First-principles data

Hf3ZrS4Se4 [P2/m], neutral native zirconium interstitial, pure-element reservoirs, 24-atom supercell | rVV10 (remark: doubtful) | defect formation energy -1.45 eV
LaAlGeO5 [C2/c], neutral lanthanum vacancy, pure-element reservoirs, 32-atom supercell | DFT (PBEsol) | defect formation energy 12.98 eV
Zr5Si2As [Fmmm], neutral N interstitial, 32-atom cell, from the pure elements | DFT-LDA (remark: doubtful: it includes the strain energy of another functional's geometry) | defect formation energy -3.38 eV
Li2CaGe [Fm-3m], neutral Ge vacancy, 64-atom cell, from the pure elements | PET-MAD-S 1.6 (machine-learned potential) | defect formation energy 3.53 eV
MoPt2Ag [P4/mmm], neutral silver-on-molybdenum antisite defect, pure-element reservoirs, 32-atom supercell | DFT (PBEsol) | defect formation energy 1.94 eV
CaSb3 [C2/m], neutral antimony vacancy (5-fold site), 32-atom supercell, Sb-rich conditions | HSE06 hybrid DFT (remark: doubtful: it includes the strain energy of another functional's geometry) | defect formation energy 0.89 eV
MgNi4Zn [F-43m], neutral boron interstitial, pure-element reservoirs, 24-atom supercell | r2SCAN meta-GGA | defect formation energy 0.82 eV
VAl12 [Im-3], neutral Al vacancy, 52-atom cell, Al-rich | r2SCAN meta-GGA (remark: doubtful) | defect formation energy 1.24 eV
Ga2Al4As3Sb3 [Pm], neutral As vacancy (site 2 of 3), 24-atom cell, from the pure elements | AM05 (remark: doubtful: it includes the strain energy of another functional's geometry) | defect formation energy 3.31 eV
LiLuNiGe [F-43m], neutral lutetium vacancy, pure-element reservoirs, 32-atom supercell | HSE06 hybrid DFT (remark: doubtful: it includes the strain energy of another functional's geometry) | defect formation energy 0.72 eV
VSnPtS6 [Cm], neutral sulfur vacancy (next to 2 Sn and 1 V), pure-element reservoirs, 27-atom supercell | r2SCAN+D3(BJ) (remark: doubtful: it includes the strain energy of another functional's geometry) | defect formation energy 1.04 eV
LaPO4 [P6222], neutral native phosphorus interstitial, pure-element reservoirs, 36-atom supercell | HSE06 hybrid DFT | defect formation energy 3.50 eV
HfTa2Nb2C5 [C2/m], neutral hafnium-on-tantalum antisite defect, pure-element reservoirs, 30-atom supercell | r2SCAN meta-GGA | defect formation energy -0.85 eV
Ba2MgZn3Al4 [P-4m2], neutral zinc vacancy (5-fold site), pure-element reservoirs, 30-atom supercell | DFT (PBEsol) | defect formation energy 1.41 eV
La2Rh2Au [P4/mbm], neutral La-on-Au antisite, 30-atom cell, from the pure elements | HSE06 hybrid DFT (remark: doubtful: it includes the strain energy of another functional's geometry) | defect formation energy 0.79 eV
Ca2BiAs [P4/mmm], neutral native bismuth interstitial, pure-element reservoirs, 32-atom supercell | r2SCAN meta-GGA (remark: doubtful) | defect formation energy 2.24 eV
In3Al2N5 [R-3m], neutral indium vacancy (site 2 of 2), pure-element reservoirs, 40-atom supercell | r2SCAN+D3(BJ)-ATM | defect formation energy 4.54 eV
WMoS3Se [Imm2], neutral sulfur vacancy (site 3 of 3), pure-element reservoirs, 24-atom supercell | HSE06+D3(BJ) (remark: doubtful: it includes the strain energy of another functional's geometry) | defect formation energy 4.00 eV
AuAg14Zn [Amm2], neutral gold-on-silver antisite defect (site 6 of 7), pure-element reservoirs, 32-atom supercell | AM05 (remark: doubtful: it includes the strain energy of another functional's geometry) | defect formation energy -0.17 eV
Mg2Pt4AlSi3 [P-4m2], neutral platinum vacancy (site 1 of 3), pure-element reservoirs, 40-atom supercell | DFT-LDA (remark: doubtful: it includes the strain energy of another functional's geometry) | defect formation energy 2.01 eV
InGa5Al2N8 [P-4m2], neutral native aluminum interstitial, pure-element reservoirs, 32-atom supercell | optB88-vdW (remark: doubtful: it includes the strain energy of another functional's geometry) | defect formation energy 6.05 eV
RhPdO2 [R-3m], neutral oxygen vacancy, pure-element reservoirs, 28-atom supercell | DFT (PBEsol) | defect formation energy 2.62 eV
GeSi2C2Sn [P63mc], neutral tin-on-germanium antisite defect, pure-element reservoirs, 36-atom supercell | DFT (PBEsol) | defect formation energy 1.42 eV
NiCo2Te4 [I41/amd], neutral nickel-on-cobalt antisite defect, pure-element reservoirs, 28-atom supercell | TM (remark: doubtful: it includes the strain energy of another functional's geometry) | defect formation energy -0.04 eV
NbVAl2 [P4/mmm], neutral vanadium vacancy, pure-element reservoirs, 32-atom supercell | r2SCAN+SOC | defect formation energy 1.30 eV
YAgAl [P-6m2], neutral yttrium-on-silver antisite defect, pure-element reservoirs, 36-atom supercell | HSE06 hybrid DFT (remark: doubtful: it includes the strain energy of another functional's geometry) | defect formation energy 1.78 eV
In2Ga2SSe3 [P3m1], neutral Se vacancy (site 5 of 6), 48-atom cell, from the pure elements | HSE06+D3(BJ) (remark: doubtful: it includes the strain energy of another functional's geometry) | defect formation energy 3.63 eV
Y4InSnC2 [P-6m2], neutral yttrium-on-indium antisite defect, pure-element reservoirs, 32-atom supercell | MACE-MPA-0 (machine-learned potential) | defect formation energy 1.01 eV
Zr2MoCu [Fm-3m], neutral H interstitial, 32-atom cell, from the pure elements | r2SCAN meta-GGA | defect formation energy -0.31 eV
HfGaS [P4/nmm], neutral native sulfur interstitial, pure-element reservoirs, 48-atom supercell | PET-OMat-S (machine-learned potential) | defect formation energy 1.70 eV
AgCu4AuSn2 [Amm2], neutral copper-on-gold antisite defect, pure-element reservoirs, 32-atom supercell | HSE06 hybrid DFT (remark: doubtful: it includes the strain energy of another functional's geometry) | defect formation energy 0.14 eV
IrAgCu2Al4 [P3m1], neutral aluminum-on-silver antisite defect, pure-element reservoirs, 32-atom supercell | DFT (PBEsol) | defect formation energy 0.02 eV